Simulation summary

r²SCAN run on ScRhCuSi₂ (space group I-4m2) finished: ΔH_f = -0.77 eV per atom
r²SCAN+SOC run on MoSi₅C₆ (space group P3m1) finished: ΔH_f = -0.15 eV per atom